First-principles data

Compound, Symmetry, Case, Theory, Remark, Result
tetragonal Cs4OBrI, I4mm, -, DFT-r2SCAN, doubtful, "⟨ε_∞⟩ 2.744; n_avg (long-wavelength limit, mean over directions) 1.657"
rhombohedral AsP3, R3, -, DFT-PBEsol, doubtful, "⟨ε_∞⟩ 22.36; n_avg (long-wavelength limit, mean over directions) 4.729"
orthorhombic K4IBrCl2F4, Amm2, -4.5% biaxial strain in the (001) plane, GAM, -, "⟨ε_∞⟩ 2.553; n_avg (long-wavelength limit, mean over directions) 1.598"
AlB2PAs2, Imm2, -, DFT-PBEsol, doubtful, "⟨ε_∞⟩ 10.66; average lattice thermal conductivity at 300 K 93.21 W m⁻¹ K⁻¹; isotopically pure lattice thermal conductivity κ_pure at 300 K, averaged over x, y and z 94.02 W m⁻¹ K⁻¹; n_avg (long-wavelength limit, mean over directions) 3.264"